## Rh [Fm$\bar{3}$m], He interstitial at the (1/2)⟨110⟩ dislocation of 60° character, Burgers vector 1/2⟨110⟩, line along ⟨110⟩, glide plane (111), one defect per 8.0 Å of line
DFT-PBEsol results
nearest-neighbor distance of He in the bulk: 1.79 angstrom
q_Löwdin(He), bulk: 0.20 e

## W [Im$\bar{3}$m], 1/2⟨111⟩ screw dislocation with an He interstitial, Burgers vector 1/2⟨111⟩, line along ⟨111⟩, one defect per 8.2 Å of line
DFT-PBEsol results
nearest-neighbor distance of He in the bulk: 1.88 angstrom
q_Löwdin(He), bulk: 0.25 e